Cu(100), with half a layer of Cl in fourfold hollows (c(2×2)), surface Cu atom (bonded to 12 Cu; 3.4 Å below the surface's top heavy atom; one of 16 alike) | r²SCAN+rVV10 | shortest Cu–Cu bond 2.52 Å | largest bond length d(Cu–Cu) 2.53 Å